DFT results

With HSE06, we obtain for TlBiSe2 (R-3m) a volume of 30 Å³ per atom. With r2SCAN+rVV10, we obtain for PtIBr (Pc) a density of 7.85 g/cm³, a signed distance to the hull of all other phases (positive above) of 47 meV/atom and a cohesive energy Ec of 3.21 eV per atom. Calculations on Ba2CoF6 (Fm-3m) with r2SCAN yield a formation enthalpy of -3.5 eV per atom. Calculations on Cs2FeCrS4 (C2) with r2SCAN+rVV10 yield a formation enthalpy of -1.2 eV per atom. With PBE, we obtain for Rb3LuBr6 (P2_1/c) a magnetic moment per atom of 0.0 Bohr magnetons per atom. With r2SCAN, we obtain for SrRh2Ge2 (P4/nmm) a formation enthalpy of -0.8 eV per atom. Calculations on BaFe2Ti2O8 (C2/m) with r2SCAN+U yield a density of 5.13 g/cm³. Calculations on Li5Ir2Ga2 (P-3m1) with r2SCAN yield a density of 7.63 g/cm³, a cohesive energy Ec of 3.48 eV per atom and a density of states at the Fermi level of 0.23 per eV per atom.